Computed values

formula, space group, method, cell volume per atom [Å3/atom]
Ti2Lu2O7, #12, r²SCAN+SOC, 14
SrTe, #160, vdW-DF-cx, 37